Simulation summary

zirconium tin selenide ZrSn$_2$Se$_6$ (space group R$\bar{3}$)
functional: MACE-MPA-0 (machine-learned potential)
remark: doubtful: it includes the strain energy of another functional's geometry
formation energy: -0.6 eV per atom

hafnium molybdenum zirconium selenide HfMoZr$_2$Se$_8$ (space group C2/m)
functional: r²SCAN+rVV10
formation energy: -1.2 eV per atom

LiBa2AgP2 (space group P-6m2)
functional: HSE06
formation energy: -0.9 eV per atom

barium nickel tin antimonide BaNi$_2$SnSb (space group P4/nmm)
functional: PBEsol
formation energy: -0.5 eV per atom

Au4C6Se5S (space group P1)
functional: r2SCAN
remark: doubtful: it includes the strain energy of another functional's geometry
formation energy: 0.2 eV per atom

Al$_3$GaS$_4$Se$_2$ (space group Cm)
functional: r2SCAN
formation energy: -1.1 eV per atom

Y$_2$Fe$_3$RuAs$_2$P$_2$ (space group C2)
functional: HSE06
formation energy: -0.6 eV per atom

scandium cobalt hydride ScCoH$_3$ (space group Cmcm)
functional: PBEsol
formation energy: -0.6 eV per atom